Simulation summary

| Crystal | Space group | System | Theory | Mean outward shift of the defect site's first shell of neighbours [Å] | Largest shift of a host atom [Å] |
|---|---|---|---|---|---|
| NiPdGe | P4/nmm | neutral vacant nickel site, 24 atoms/cell | PBE | -0.047 | 0.073 |
| ordered CoGe₀.₅Si₀.₅ | P2₁ | neutral vacant silicon site (next to 7 Co, 5 Ge and 1 Si), 32 atoms/cell | PBEsol | -0.009 | 0.157 |